DFT results

We ran Stillinger-Weber (force field) on monoclinic Cd₅HgS₆ in Cm, No. 8 (+1% (001) biaxial strain) and found that its average volume per atom is 25.2 Å³ per atom.